Li2Ac3Rh7(11-2) surface in No. 8 by r²SCAN -> surface energy 1.19 J/m2
PdBi(110) surface in No. 63 by r²SCAN -> surface energy 0.62 J/m2
BaCu2S2 in I4/mmm, (001) surface by r2SCAN+rVV10 -> surface energy 0.84 J/m2
Cs2Rh3Pb5(0001) surface in No. 166 by GGA-PBE -> surface energy 0.03 J/m2